Calculations on gaseous Rh(MeCp)(C4H6)⁺ (doublet, cation of: (butadiene)(methylcyclopentadienyl)rhodium) with ωB97X-D3(BJ) yield a zero-point energy of 5.511 eV.
With RPBE on r2SCAN geometries, we obtain for W diffusion via vacancies in Ta2C in P-3m1 (on Ta's site, paired with a vacancy of Ta) (remark: not checked against measurements) a solute-vacancy binding energy (positive if they attract) of 0.15 eV.
Calculations on the reaction RuCpEt(CO)2 → C9H9O2Ru* + H* (by C-H scission; RuCpEt(CO)2 = dicarbonyl(cyclopentadienyl)(ethyl)ruthenium) at a full inhibitor layer of acetic acid (bound by AcOH → C2H3O2* + ½ H2; 7.6 per nm²) on bare Ru(0001) (1.57 nm² cell) with optB88-vdW//r2SCAN+rVV10 (remark: not checked against measurements; from a constrained structure, not a true saddle; the inhibitors move aside, over an unknown barrier) yield a transition-state energy (relative to the separated reactants) of 3.33 eV, an activation barrier (from the adsorbed state) of 3.93 eV and a shift of the transition-state energy by the inhibitor (inhibited less uninhibited surface, each at its best site) of 5.56 eV.
With HSE06 + Boltzmann transport with a constant relaxation time, we obtain for BaGa4 in I4/mmm (r2SCAN structure) (remark: the same calculation in r2SCAN missed its lab check on Hall coefficients for a constant mean free path; the mean Hall coefficient's sign depends on the scattering that is assumed) an ordinary weak-field Hall coefficient at 295 K (negative if electron-like) (field along a) of 2.91 ×10⁻¹⁰ m³/C, an ordinary weak-field Hall coefficient at 295 K (negative if electron-like) (field along c) of -0.344 ×10⁻¹⁰ m³/C and an ordinary weak-field Hall coefficient at 295 K (negative if electron-like) (averaged over directions) of 1.83 ×10⁻¹⁰ m³/C.
Calculations on the S + Pb system (two neutral atoms in free space) (lowest electronic state found, spin-unrestricted) with scalar-relativistic r2SCAN yield a net number of unpaired spins (0.7 Å apart) of 0.00, a net number of unpaired spins (0.8 Å apart) of 0.00, a net number of unpaired spins (0.9 Å apart) of 0.00, a net number of unpaired spins (1 Å apart) of 0.00, a net number of unpaired spins (1.1 Å apart) of 0.00 and a net number of unpaired spins (1.2 Å apart) of 0.00.
Calculations on In(OH)2(H2O)-SbH2(aq) (before any attack on the bond shown by the dash) with B3LYP-D4/C-PCM yield a In-Sb distance (bond to the leaving group) of 2.779 Å.
With r2SCAN-D4//PBE0-D3(BJ), we obtain for the gas-phase reaction W(CO)5(PEt3) → W(CO)5 + PEt3 (remark: this method missed its lab check) a bond dissociation enthalpy at 298 K of 228.2 kJ/mol.
With r2SCAN+rVV10 with PBEsol's Born charges and ε∞, we obtain for perovskite SrTiO3 with 1 Sr replaced by La and 1 Ti by Al in a supercell of 4 formula units (lowest arrangement found, (001) film at -1% biaxial strain, space group P2, pseudocubic axes a ≤ b, single domain at 0 K and fixed strain) (remark: this method missed its lab check; for one orientation of the dopants; omits the quantum motion that keeps real SrTiO3 non-polar) a mean static permittivity of 89.0, a static permittivity normal to the film of 68.6, a static permittivity along a of 70.6, a static permittivity along b of 128 and a static permittivity along c of 68.6.
With r2SCAN-D4//ωB97X-D3(BJ), we obtain for gaseous GePhCl3 (name: trichloro(phenyl)germane) (remark: not checked against measurements) a vertical ionization energy of 9.53 eV, an adiabatic ionization energy of 9.31 eV, an adiabatic electron affinity of 1.48 eV and an anion vertical detachment energy of 3.10 eV.
With DD-PBE0 + transition-state theory with r2SCAN prefactors, we obtain for an O vacancy occupied by two H in amorphous In-Ga oxide with In:Ga = 1:2 (mean over sites) (remark: a learned potential made the glass; not checked against measurements; a larger cell would probably lower r2SCAN's barrier at some sites) a log10 of the lowest-barrier hop's rate per second (charge 0, from two H on metals to H2, at 100 °C) of -11.8, a log10 of the lowest-barrier hop's rate per second (charge 0, from two H on metals to H2, at 250 °C) of -4.4 and a log10 of the lowest-barrier hop's rate per second (charge 0, from two H on metals to H2, at 400 °C) of -0.2.
Calculations on Mo(CO)6 adsorbed on a full inhibitor layer of acetic acid (bound by AcOH → C2H3O2* + ½ H2; 7.4 per nm²) on W (110), bare (1.48 nm² cell) with optB88-vdW//r2SCAN+rVV10 (remark: not checked against measurements) yield a molecular adsorption energy (negative if bound) of -0.48 eV.
With LC-ωPBE-D3(BJ)/SMD//B3LYP-D4, we obtain for the Si–Br cleavage reaction of SiH3-Br with OH⁻ in water (3 further explicit waters, etchant at 1 mol/L, direct path with no adduct) (remark: this method missed its lab check; the change with temperature is unreliable; rough, as its top isn't a saddle) a log10 of the Eyring rate per bond in s⁻¹ (80 °C, 1 mol/L of etchant) of 7.1.